Au2Cu8Si in C2/m, No. 12 by r2SCAN meta-GGA -> Cu-3d N(EF) per eV per Cu atom 0.11, Au-5d N(EF) per eV per Au atom 0.087, Si-3p N(EF) per eV per Si atom 0.55
pyrite-type As2Si in Pa-3, No. 205 by r2SCAN meta-GGA -> Si-3p N(EF) per eV per Si atom 0.019, As-4s N(EF) per eV per As atom 0.004, As-4p N(EF) per eV per As atom 0.17
Ge2Pt7Y in I4/mmm, No. 139 by r2SCAN meta-GGA -> Y-4d N(EF) per eV per Y atom 0.16, Pt-5d N(EF) per eV per Pt atom 0.21, Ge-4s N(EF) per eV per Ge atom 0.049, Ge-4p N(EF) per eV per Ge atom 0.22
CoPa2S5Zr in Cmc2_1, No. 36 by r2SCAN meta-GGA -> Co-3d N(EF) per eV per Co atom 0.32, Pa-6d N(EF) per eV per Pa atom 0.23, Pa-5f N(EF) per eV per Pa atom 1.02, Zr-4d N(EF) per eV per Zr atom 0.40, S-3p N(EF) per eV per S atom 0.030
Mg2Rh2RuSc5 in P4/mbm, No. 127 by r2SCAN meta-GGA -> Sc-3d N(EF) per eV per Sc atom 0.68, Ru-4d N(EF) per eV per Ru atom 0.22, Rh-4d N(EF) per eV per Rh atom 0.20
As6Ca3Hf2Sc in C2/m, No. 12 by r2SCAN meta-GGA -> Ca-3d N(EF) per eV per Ca atom 0.094, Sc-3d N(EF) per eV per Sc atom 0.11, Hf-5d N(EF) per eV per Hf atom 0.11, As-4s N(EF) per eV per As atom 0.003, As-4p N(EF) per eV per As atom 0.30
Mg10AuBi4 in I4/m by r²SCAN+rVV10 -> Au-5d N(EF) per eV per Au atom 0.056, Bi-6s N(EF) per eV per Bi atom 0.032, Bi-6p N(EF) per eV per Bi atom 0.053
AuCa5Ga4 in P4/mmm, No. 123 by r2SCAN meta-GGA -> Ca-3d N(EF) per eV per Ca atom 0.36, Au-5d N(EF) per eV per Au atom 0.047, Ga-4s N(EF) per eV per Ga atom 0.042, Ga-4p N(EF) per eV per Ga atom 0.50
CrHfN in P4/nmm, No. 129 by r2SCAN meta-GGA -> Cr-3d N(EF) per eV per Cr atom 0.79, Hf-5d N(EF) per eV per Hf atom 0.38, N-2p N(EF) per eV per N atom 0.11
Ba8Cu2Rh in C2/m, No. 12 by r²SCAN+rVV10 -> Ba-5d N(EF) per eV per Ba atom 0.62, Rh-4d N(EF) per eV per Rh atom 0.10, Cu-3d N(EF) per eV per Cu atom 0.033
ordered Hf0.25Zr0.75Al2 in R3m, No. 160 by r2SCAN meta-GGA -> Hf-5d N(EF) per eV per Hf atom 0.46, Zr-4d N(EF) per eV per Zr atom 0.53, Al-3p N(EF) per eV per Al atom 0.023
LaRuP in P213 by r2SCAN meta-GGA -> La-5d N(EF) per eV per La atom 0.34, La-4f N(EF) per eV per La atom 0.050, Ru-4d N(EF) per eV per Ru atom 0.49, P-3p N(EF) per eV per P atom 0.19
AgScY4 in P4/mmm, No. 123 by r2SCAN meta-GGA -> Y-4d N(EF) per eV per Y atom 0.92, Sc-3d N(EF) per eV per Sc atom 0.98, Ag-4d N(EF) per eV per Ag atom 0.049
AsCa2Pt3 in R-3m, No. 166 by r2SCAN meta-GGA -> Ca-3d N(EF) per eV per Ca atom 0.22, Pt-5d N(EF) per eV per Pt atom 0.23, As-4s N(EF) per eV per As atom 0.096, As-4p N(EF) per eV per As atom 0.26
FeRhTi2 in P4/mmm, No. 123 by r2SCAN meta-GGA -> Ti-3d N(EF) per eV per Ti atom 0.65, Fe-3d N(EF) per eV per Fe atom 0.46, Rh-4d N(EF) per eV per Rh atom 0.45
Au2Ca2Sn in C2/c, No. 15 by r2SCAN meta-GGA -> Ca-3d N(EF) per eV per Ca atom 0.27, Au-5d N(EF) per eV per Au atom 0.046, Sn-5s N(EF) per eV per Sn atom 0.039, Sn-5p N(EF) per eV per Sn atom 0.20
Au8In2Al in Immm by r2SCAN meta-GGA -> Au-5d N(EF) per eV per Au atom 0.079, In-5s N(EF) per eV per In atom 0.12, In-5p N(EF) per eV per In atom 0.40, Al-3p N(EF) per eV per Al atom 0.31
NaNbSe4Ti in Cm, No. 8 by r2SCAN meta-GGA -> Ti-3d N(EF) per eV per Ti atom 0.49, Nb-4d N(EF) per eV per Nb atom 0.71, Se-4p N(EF) per eV per Se atom 0.099
Sr2Mg3Zn4Al in P-4m2 by r2SCAN meta-GGA -> Sr-4d N(EF) per eV per Sr atom 1.05, Zn-3d N(EF) per eV per Zn atom 0.006, Al-3p N(EF) per eV per Al atom 0.56
BaInTe2 in P2_1/c, No. 14 by r²SCAN+rVV10 -> Ba-5d N(EF) per eV per Ba atom 0.034, In-5s N(EF) per eV per In atom 0.15, In-5p N(EF) per eV per In atom 0.062, Te-5s N(EF) per eV per Te atom 0.009, Te-5p N(EF) per eV per Te atom 0.083
Cu2Gd2Tl in Cmmm, No. 65 by r2SCAN meta-GGA -> Gd-5d N(EF) per eV per Gd atom 0.98, Gd-4f N(EF) per eV per Gd atom 0.046, Cu-3d N(EF) per eV per Cu atom 0.10, Tl-6s N(EF) per eV per Tl atom 0.036, Tl-6p N(EF) per eV per Tl atom 0.59
ordered CuTe0.5Se0.5 in R3m, No. 160 by r2SCAN meta-GGA -> Cu-3d N(EF) per eV per Cu atom 0.48, Te-5s N(EF) per eV per Te atom 0.015, Te-5p N(EF) per eV per Te atom 1.17, Se-4p N(EF) per eV per Se atom 0.88
Sn2Ta3Ti3 in R32, No. 155 by r2SCAN meta-GGA -> Ti-3d N(EF) per eV per Ti atom 1.56, Ta-5d N(EF) per eV per Ta atom 1.27, Sn-5s N(EF) per eV per Sn atom 0.021, Sn-5p N(EF) per eV per Sn atom 0.23
Ag2SbSe4Te in C2/c, No. 15 by r2SCAN meta-GGA -> Ag-4d N(EF) per eV per Ag atom 0.085, Sb-5s N(EF) per eV per Sb atom 0.075, Sb-5p N(EF) per eV per Sb atom 0.076, Te-5s N(EF) per eV per Te atom 0.023, Te-5p N(EF) per eV per Te atom 0.96, Se-4p N(EF) per eV per Se atom 0.34